{"formula": "K2NaLiNb4O8", "sg": "P-3m1", "xc": "r2SCAN+rVV10", "energy relative to competing phases [meV atom⁻¹]": 6}
{"formula": "osmium niobium oxide OsNbO4", "sg": "Pnc2", "xc": "r2SCAN meta-GGA", "energy relative to competing phases [meV atom⁻¹]": 68}